First-principles data

Sodium on the indium site (NaIn) in indium gallium zinc oxide (ZnInGaO<sub>4</sub>) (space group R3m) (1 × 10²⁰ neutral defects per cm³, ordered configuration, averaged over crystal directions) was studied in PBEsol (partly with r2SCAN force constants) + T-matrix and Boltzmann transport (remark: the same calculation in r2SCAN missed its lab check; the real, disordered material conducts heat much less well), where its lattice thermal conductivity at 300 K (free paths limited by boundaries to 20 nm) equals 4.31 W/(m K), its lattice thermal conductivity at 300 K (free paths limited by boundaries to 100 nm) equals 6.63 W/(m K) and its lattice thermal conductivity at 300 K (free paths limited by boundaries to 1000 nm) equals 10.3 W/(m K). Sodium on the carbon site (NaC) in 3C-silicon carbide (charge state +2, 1 unpaired electron, off-center Na, free-carrier scattering neglected, defect concentration 1×10²⁰ cm⁻³) was studied in PBEsol (partly with r2SCAN force constants) + T-matrix and Boltzmann transport (remark: the same calculation in r2SCAN missed its lab check on dopants that give free carriers; leaves out scattering by the defect's spin or reorientation; from a small supercell, whose images affect the defect strongly; rough, as an atom is too loosely held to be harmonic), where its lattice thermal conductivity at 300 K (with only the defect's mass change) equals 441 W/(m K).